hybrid DFT (HSE06) gives a Si dangling bond (backed by two O and one Si) with added H near the interface of SiO2 on Si(111) (1.4 Å from interface 1 on the amorphous SiO2 side) (remark: one site in one model; shallow levels aren't counted; a lower structure may be missing) a q for all EF within the Si band gap of 0.00 e.